DFT results

V4MnAl (#123) / PBEsol (remark: without LO-TO splitting) / highest optical phonon frequency at Γ 347 cm-1